Within RPBE, Bi at the Cu/TaN coincidence phase boundary, (111) plane of Cu against the N-terminated (0001) plane of WC-type TaN (interfacial solute density of one atom per 0.66 nm², 4:3 surface cells in coincidence at 30°, TaN side strained by -0.6% and -0.6%) (remark: not checked against measurements; an idealized interface, with no sites tried inside the TaN) is found to have an E_seg at the most favorable segregation site, relative to a substitutional site in bulk Cu (negative if bound) of -0.01 eV.

Nb₅Ga₁₃ (#65) (crystal structure from r2SCAN, cell edges c, a, b in order of increasing length) was studied in HSE06, where its ballistic-limit conductance per cross-sectional area, current crossing the (001) plane equals 0.327 ×10¹⁵ S/m², its ballistic-limit conductance per cross-sectional area, current crossing the (100) plane equals 0.266 ×10¹⁵ S/m², its ballistic-limit conductance per cross-sectional area, current crossing the (010) plane equals 0.167 ×10¹⁵ S/m², its ballistic-limit conductance per cross-sectional area, current crossing the (110) plane equals 0.266 ×10¹⁵ S/m², its ballistic-limit conductance per cross-sectional area, current crossing the (101) plane equals 0.290 ×10¹⁵ S/m² and its ballistic-limit conductance per cross-sectional area, current crossing the (011) plane equals 0.326 ×10¹⁵ S/m².

the NH₂⁺ + Zn(NH₂) + 2e⁻ fragmentation channel of gas-phase Zn(NH₂)₂ under electron impact was studied in ωB97M-V//ωB97X-D3(BJ) (remark: not checked against measurements), where its minimum energy thermochemically required for the reaction at 0 K equals 14.76 eV.

The reaction Ge2H6(g) → Ge2H5* + H* (dissociative adsorption; Ge2H5 goes to the Ge atom and H to the Si atom) at neighbouring atoms of two dimers in one row (bare Si and bare Ge) on 2×1-reconstructed clean Si(001) (A = 2.36 nm² per surface cell) was studied in RPBE//r2SCAN+rVV10 (remark: not checked against measurements), where its precursor-state adsorption energy before reaction (negative = bound) equals 0.08 eV and its reaction energy with the separated reactants as the zero of energy, to the product equals -1.23 eV.

Within HISS, interstitial hydrogen in amorphous indium gallium zinc oxide (In:Ga:Zn = 3:2:1) (simulation cell of 174 atoms, sample ID 2, Fermi level at the conduction band bottom, energies vs. ½H₂) (remark: a learned potential made the glass; the activation energy is too high, to judge by measurements) is found to have a formation plus migration energy for long-range diffusion, from the lowest-energy site, charge state +1 of 0.22 eV.

Within HISS + transition-state theory with a kT/h prefactor, a Ge-centred dangling bond with Si₂Ge back-bonds near the SiO₂/Si₀.₅Ge₀.₅(001) interface with Si₀.₅Ge₀.₅ at its own relaxed lattice constant (0.9 Å into the Si0.5Ge0.5 from interface 1, total charge 0, reaction: Ge• + HF → Ge-F + H) (remark: one path at one site in one model; the released atom ends up bonded, not free; the products have a lower arrangement; not checked against measurements) is found to have a log10 of the reverse-reaction rate per second with zero-point vibrational energy correction, 125 °C of 0.9 and a log10 of the reverse-reaction rate per second with zero-point vibrational energy correction, 400 °C of 6.0.

An Al atom (in AlCl2; bonded to 2 Cl, and to 2 O of the surface) of reacted AlCl3 (split into AlCl2 (on O) and Cl (on Si)) on dehydrated a-SiO₂ (strained, exposed Si sites, 1.4 free OH nm⁻²) (coverage = 0.69/nm2) was studied in r2SCAN+rVV10 (remark: one small patch, and a learned potential made the glass; the surface is metastable, as it has a lower form; other products may be lower), where its smallest bonded Al–Cl distance equals 2.11 Å, its longest Al–Cl bond equals 2.12 Å, its shortest Al(adsorbate)–O(surface) bond length equals 1.73 Å, its longest Al–O(surf) bond length equals 1.93 Å and its height h above the top non-H atom of the adsorbate-free slab equals -0.2 Å.

atomic O on the Si-terminated tetragonal WSi2(112) surface (O coverage 1.2 atoms/nm², lowest-energy site) was studied in rev-vdW-DF2, where its maximum displacement of the host atoms equals 0.37 Å and its host strain energy E_strain equals 0.33 eV.

A surface O atom (bonded to 5 Mg, and to Si of the adsorbate; 0.2 Å above the adsorbate-free surface's top heavy atom) beside intact adsorbed SiF4 on bare MgO(100) (coverage 0.71 per nm²) was studied in r2SCAN on r2SCAN+rVV10 geometries, where its net Bader charge of the oxygen atom in the ground state equals -1.67 e and its O Bader charge (core-hole state, incl. hole charge) equals -0.95 e.

Cu(110) under 1.5% of biaxial compression was studied in RPBE, where its E_vac − EF equals 4.14 eV.

polar orthorhombic ZrO₂ with Ti substituting for 12.5% of the cations (film orientation (001), biaxial strain 0%, alloy model: one Zr₂₈Ti₄O₆₄ SQS, domain state: single, tensor axes: 1 = long axis, 3 = P direction from the fluorite reference) was studied in LDA (remark: not checked against measurements), where its effective piezoelectric coefficient d33,f of a clamped film along the film normal equals -6.28 pm/V.

the reaction Mo(N(CH3)2)4(g) → Mo(s) + 4 HCN(g) + 4 H2(g) + 4 CH3(g) was studied in ωB97M-V with measured sublimation enthalpies (remark: this method missed its lab check), where its ΔHr at 298 K equals 10.53 eV.

Within r2SCAN-D4//ωB97X-D3(BJ), the gas-phase dissociative electron attachment e⁻ + AlMe2(CF3) → AlMe2 + CF3⁻ (remark: not checked against measurements) is found to have a minimum energy thermochemically required for the reaction at 0 K of 1.75 eV.

Os_{Si} in β-trisilicon tetranitride (total magnetic moment 2 μB for q = -4 and 1 μB for q = -5, metastable configuration at q = -5) was studied in DD-r2SCAN (remark: one charge is never the lowest (negative U); the spin is unsure; an unsure charge correction; such barriers missed their lab check, and real ones can be far lower), where its classical electron trapping barrier from configuration-coordinate potential energy curves, defect charge -4 before capture equals 0.00 eV and its activation barrier for capture of an electron at charge -4, Marcus model equals 0.00 eV.

Within LC-ωPBE, an As dangling bond (backed by one As, one Ga and one In) near the interface of Al2O3 on As-terminated In0.5Ga0.5As(001) (1.4 Å into the In0.5Ga0.5As from interface 2, the lower As-terminated (001) face of In0.5Ga0.5As against Al2O3, total charge 0, reaction: among the atoms of As• + HCl, a step that breaks As-H and forms As-H) (remark: one path at one site in one model; a more direct path may be much lower; the dangling bond's spin starts on another atom; not checked against measurements) is found to have a transition-state energy, ETS, with the bare neutral dangling bond and HCl in the gas phase as the energy zero of 0.70 eV.

Within ωB97M-V/SMD//B3LYP-D4, the transition state in the aqueous oxidation of the Si-Si bond of SiH(SiH3)2-SiH3 (a cluster model of silicon) by HOCl (3 further explicit waters, etchant at 1 mol/L, one-step oxidation; at this point: 2 Si-O bonds form, Si-Si breaks and O-Cl breaks) is found to have a Si–Si(leaving group) Wiberg bond index of 0.78, a charge of the central Si in Knizia's intrinsic atomic orbital scheme of -0.04 e, an IAO atomic charge on the departing Si atom of 0.61 e and a Wiberg index of the developing Si···O bond of 0.11.

The reaction Ni* + SiF4(g) → [1 Si in Ni's place, with 2 F adsorbed]* + NiF2(g) at a top Ni atom (originally bonded to 5 O) on clean (100) surface of NiO (surface area of 1.38 nm² per cell) was studied in r2SCAN+rVV10 (remark: not checked against measurements), where its reaction energy for the conversion step equals 3.23 eV.

2H-WS2 (P63/mmc) with Ta on 2% of the W sites (3.7×10²⁰ cm⁻³) (bulk layered crystal, periodic array of neutral dopants, at the undoped r2SCAN+rVV10 lattice, site symmetry -6m2) was studied in r2SCAN+rVV10 (remark: not checked against measurements), where its mean radius R1 of the first coordination shell of Ta equals 2.443 Å, its Ta off-centering distance equals 0.00 Å and its average first-shell distance around the replaced atom in the undoped lattice equals 2.409 Å.

Within LDA, monoclinic (P21/c) Hf0.5Zr0.5O2 with Al on 6.25% of the cation sites and compensating vacancies on 1.56% of the O sites (clamped to the polar phase's (001) plane at -2% biaxial strain, in its own lowest orientation, one quasi-random Hf15Zr15Al2O63 cell) (remark: not checked against measurements) is found to have a ΔE vs. polar Pca21 film of -26.1 meV per formula unit.

Within B2GP-PLYP-D3(BJ)//ωB97X-D3(BJ), the gas-phase dissociative electron attachment e⁻ + ZnMe(OSiH3) → Zn(OSiH3) + CH3⁻ (remark: not checked against measurements) is found to have a minimum energy thermochemically required for the reaction at 0 K of 3.26 eV.

Within LAK with a full core hole on r2SCAN geometries, an O atom (neighbours In at 2.16 Å (which has 5 O), In at 2.16 Å (6 O), In at 2.19 Å (5 O), In at 2.29 Å (5 O)) in amorphous In-Ga-Zn oxide (In:Ga:Zn = 10:1:1) (defect-free, quenched sample 3, 1 eV broadening, energy scale calibrated to ZnO's measured peak) (remark: such values missed their lab check; a learned potential made the glass) is found to have an oxygen K-edge XAS onset (0.25 Mb cross-section threshold) of 531.70 eV, an O K-edge XAS centroid (528–548 eV) of 538.01 eV, an O K-edge XANES peak energy (peak 1 of 2) of 533.4 eV and an O K-edge absorption peak energy (2nd of 2 peaks) of 536.1 eV.

Within r2SCAN+rVV10, the antipolar Pbca polymorph of ZrO₂ co-substituted with aluminum (6.25% of metal sites) and scandium (6.25% of metal sites) and compensated by oxygen vacancies (3.12% of oxygen sites) (zero stress, one Zr₂₈Al₂Sc₂O₆₂ special quasirandom structure (SQS)) is found to have an effective number of nearest neighbors of O of 3.3 and an average bond length of O of 2.121 Å.

CH₃OH* → CH₂OH* + H* on Rh(111) precovered with 9.9 CO/nm² (in-plane cell area 1.01 nm²) was studied in harmonic transition-state theory on r2SCAN+rVV10//rev-vdW-DF2 (remark: the same calculation in rev-vdW-DF2 missed its lab check on clean surfaces' barriers; the barrier may be too high, as the path starts above the reactants' lowest state; the slab's lower magnetic state isn't used), where its log10 k_fwd (s⁻¹) at 200 °C equals 3.6, its log10 k_fwd (s⁻¹) at 300 °C equals 5.3, its log10 k_fwd (s⁻¹) at 400 °C equals 6.5 and its log10 of the reverse rate coefficient in s⁻¹ per surface site at 300 °C, for unit coverages of the reacting species equals 9.5.

single manganese atom on free-standing graphene with a C monovacancy under a 4% biaxial tensile strain was studied in r2SCAN+rVV10 (remark: not checked against measurements; leaving the opening costs more), where its energy barrier for passing through the monolayer from the landing site equals 1.39 eV.

Within rev-vdW-DF2//r2SCAN+rVV10, Cl-substituted, OH-terminated amorphous Al₂O₃ (rearranged, 0.9 OH nm⁻² replaced) (surface area of 1.11 nm² per cell) (remark: one patch of a glass that a learned potential made) is found to have a vacuum-level shift ΔE_vac from the unmodified surface, with the slab-interior potential as reference of 0.30 eV.

Cl on C's site next to a vacancy of Si in 4H-SiC (P63mc) (4H polytype, charge +1, spin 1, on the hexagonal site of Si and the quasi-cubic site of C, about Cs symmetry, nucleus: Si with 4 C at 1.83 to 1.91 Å, 1.83 Å from the atom with the most spin, mean of 4 alike) was studied in DD-PBE0 on HSE06 geometries (remark: the isotropic part lacks core polarization), where its isotropic ²⁹Si hyperfine parameter A_iso equals 10.5 MHz and its ²⁹Si anisotropic hyperfine parameter b (with A∥ = a + 2b) equals -0.50 MHz.

Within ωB97M-V//ωB97X-D3(BJ), the gas-phase reaction e + MoH₂F₃ → MoH₂F₂⁺ + F + 2e with rearrangement of the fragment ion (remark: not checked against measurements) is found to have a minimum energy thermochemically required for the reaction at 0 K of 13.19 eV.

the gas-phase reaction TaF4(OiPr) → TaF4(OH) + propene was studied in CCSD(T)//PBE0-D3(BJ) (remark: not checked against measurements), where its Δ‡H at 298 K (one step) equals 183.0 kJ mol⁻¹.

the gas-phase reaction CH4 → CH3 + H was studied in a collision-limit estimate on CCSD(T)//PBE0-D3(BJ) with Lindemann falloff (remark: not checked against measurements), where its upper bound on the rate constant as log10(k/s⁻¹), 300 °C, 100 Pa N₂ equals -26.6.

Within B3LYP-D4/C-PCM, the first intermediate in the cleavage of the Si–O bond of the SiO₂ cluster model Si(OH)₃-OSiH₃ by H₂PO₄⁻ in water (3 further explicit waters, etchant at 1 mol/L, associative path; at this point: adduct) is found to have a length of the Si–O bond to the leaving group of 1.743 Å.

Within LAK on r2SCAN geometries, an O atom (bonded to 1 In, 1 Ga and 2 Zn; to 2 Ga and 1 Zn without the defect; 3.49 Å from the defect) at an O vacancy holding one H (charge -1; as H on metal; the missing O was bonded to 1 In, 1 Ga and 1 Zn; nearest metals Zn at 1.8 Å, In at 2.3 Å, Ga at 2.8 Å, Zn at 3.2 Å and Ga at 3.5 Å) in amorphous 1:3:2 indium-gallium-zinc oxide (remark: such values missed their lab check; a learned potential made the glass; metals trap two of the electrons, and in HSE06 such forms are almost never as stable as charge +1; includes a lasting rearrangement of the glass; the sign means little, as η is near 1) is found to have a ¹⁷O QCC (C_Q) of 3.02 MHz.

gaseous Mo(iPr)Cl5 was studied in PBE0-D3(BJ), where its molecular dipole equals 4.95 D, its HOMO level equals -7.66 eV, its calculated HOMO–LUMO gap equals 2.82 eV, its zero-point vibrational correction equals 263.5 kJ mol⁻¹, its standard entropy S° at 298 K equals 483 J/(mol K) and its calculated harmonic wavenumber of the strongest IR absorption band equals 406 1/cm.